Computed values

- monoclinic HfO2, Mg–Sc complex (Mg_{Hf}–Sc_{Hf}): HSE06 (remark: the host may rearrange around Mg_Hf–Sc_Hf(+2); the host may rearrange around Mg_Hf(+2); the host may rearrange around Sc_Hf(+1)) complex binding energy (Fermi level at the host's own trapped hole's level, energy cost of separating the pair) 0.63 eV
- Ba8Rh2Au (C2/m): r2SCAN+rVV10 calculated electronic band gap of a single layer 0.00 eV
- Cl4ErH2Pr (P-6m2, #187), S substituting for Cl, Wyckoff position 2h (1/3, 2/3, 0.37): HSE06 (remark: 4f levels left out) E(+/−) - E_VBM 2.91 eV, E_CBM - E(+/−) 2.09 eV
- V0.625Ge0.375O2 (P42/mnm, #136), random substitutional alloy: r2SCAN+U mean abs. μ_spin in V spheres 0.83 μB
- C (Fd-3m), C vacancy: r2SCAN with HSE06 band edges E_CBM - E(−/2−) 0.46 eV
- SiS2-type BeBr2, (120) face, terminated by Br over Be2Br2, from the bulk band edges: HSE06 conduction band minimum below the vacuum level 1.26 eV
- H-BLaO3 (P21/m, #11), Mg substituting for La: r2SCAN with HSE06 band edges (remark: further charges may be stable) E(0/−) - E_VBM 1.27 eV, E_CBM - E(0/−) 4.99 eV
- half-Heusler NiSnTi, neutral Ni monovacancy, Ni-rich regime: r²SCAN formation energy without structural relaxation 2.40 eV, ΔM_tot 0.0 μB